Computed values

| Compound | Space group | Case | Method | Density of states within about 0.4 eV of the Fermi level [states/eV per atom] |
|---|---|---|---|---|
| hexagonal Ga<sub>3</sub>PtZr<sub>2</sub> | P6<sub>3</sub>/mmc, #194 | - | HISS | 0.551 |
| cubic Ir<sub>6</sub>Ta<sub>2</sub>B | Fm-3m, #225 | Nb on the Ta site, sublattice concentration 1/8 | OFR2 | 0.553 |